[transition-state theory on HSE06-D3(BJ)//r²SCAN+rVV10 with a ωB97M-V cluster correction] α-cristobalite SiO₂(101) surface with 4.9 single silanols/nm², etch step (*O)2(*S)SiF + H2O(g) → (*O)2SiF(OH) + *SH (H2O breaking the Si-S back bond; S in place of one of the site's O neighbours), simulation cell of 1.63 nm² (remark: r2SCAN+rVV10 missed its lab check on barriers): log10 of the elementary-step rate per free surface site in s⁻¹ from the gas at p = 1 Torr and T = 25 °C = -17.9, log10 of the elementary-step rate per free surface site in s⁻¹ from the gas at p = 1 Torr and T = 250 °C = -9.4, log10 of the elementary-step rate per free surface site in s⁻¹ from the gas at p = 1 Torr and T = 600 °C = -4.7, log10 of the elementary-step rate constant in s⁻¹ from the adsorbed state at T = 25 °C = -16.2, log10 of the elementary-step rate constant in s⁻¹ from the adsorbed state at T = 250 °C = -4.0, log10 of the elementary-step rate constant in s⁻¹ from the adsorbed state at T = 600 °C = 2.5
[transition-state theory on RPBE//r²SCAN+rVV10] fluorine-passivated Si(100)-2×1 surface with one fluorine atom on each dimer atom, etch step (*O)(*Si)(*SiF)SiF + HF(g) → (*O)(*SiF)SiF2 + *SiH (HF breaking the Si-Si back bond; O inserted in one of its back bonds), simulation cell of 1.18 nm² (remark: r2SCAN+rVV10 missed its lab check on barriers): log10 of the elementary-step rate per free surface site in s⁻¹ from the gas at p = 1 Torr and T = 25 °C = -21.3, log10 of the elementary-step rate per free surface site in s⁻¹ from the gas at p = 1 Torr and T = 250 °C = -10.9, log10 of the elementary-step rate per free surface site in s⁻¹ from the gas at p = 1 Torr and T = 600 °C = -5.2